Simulation summary

Crystal; Space group; Case; Theory; Remark; ²⁹Si Fermi contact term [MHz]; A_dip(²⁹Si) (A∥ = A_iso + 2A_dip) [MHz]
4H-silicon carbide; -; complex of a chlorine-for-carbon substitution and a carbon-on-silicon antisite, 4H polytype, charge +2, spin 1/2, on the hexagonal site of Si and the quasi-cubic site of C, about Cs symmetry, nucleus: Si with 4 C at 1.88 to 1.94 Å, 3.06 Å from the atom with the most spin, mean of 2 alike; HSE06; the isotropic part lacks core polarization; -30.3; -1.84
silicon; -; complex of substitutional indium and substitutional gold, charge 0, spin 1, about C3v symmetry, nucleus: Si with 4 Si at 2.35 to 2.36 Å, 5.93 Å from the atom with the most spin, mean of 6 alike; r2SCAN on HSE06 geometries; "the ground state is unsure; the isotropic part lacks core polarization"; -9.65; -2.07
α-quartz silica; -; iridium-for-silicon substitution, charge -2, spin 1/2, about C1 symmetry, nucleus: Si with 4 O at 1.58 to 1.65 Å, 2.96 Å from the atom with the most spin; HSE06; the isotropic part lacks core polarization; -10.4; -1.46
β-silicon nitride; #176; interstitial rhodium, charge +1, spin 1, about S6 symmetry, nucleus: Si with 4 N at 1.71 to 1.76 Å, 2.81 Å from the atom with the most spin, mean of 6 alike; HSE06; the isotropic part lacks core polarization; 0.69; -0.56
disilicon dinitride oxide; #36; chromium-for-silicon substitution, charge -1, spin 3/2, about C1 symmetry, nucleus: Si with 1 O at 1.63 Å and 3 N at 1.68 to 1.73 Å, 3.08 Å from the atom with the most spin; DD-PBE0 on HSE06 geometries; the isotropic part lacks core polarization; -5.71; -0.78
zinc-blende SiGe; F-43m; interstitial vanadium (V, which isn't a vacancy), an ordered alloy, charge +2, spin 3/2, about Td symmetry, nucleus: Si with 4 Ge at 2.39 to 2.47 Å and 1 V at 2.51 Å, 2.51 Å from the atom with the most spin, mean of 4 alike; HSE06; the isotropic part lacks core polarization; 16.4; 0.11
aluminum nitride; -; complex of a zinc-for-aluminum substitution and a silicon-for-aluminum substitution, charge +1, spin 1/2, about C1 symmetry, nucleus: Si with 4 N at 1.74 to 1.79 Å, part of the defect, 3.76 Å from the atom with the most spin; PBEsol on HSE06 geometries; the isotropic part lacks core polarization; 1.06; -0.17
hafnium silicate; #141; iron-for-hafnium substitution, charge -1, spin 5/2, about D2d symmetry, nucleus: Si with 4 O at 1.61 to 1.64 Å, 2.99 Å from the atom with the most spin, mean of 2 alike; HSE06; the isotropic part lacks core polarization; 1.20; -0.52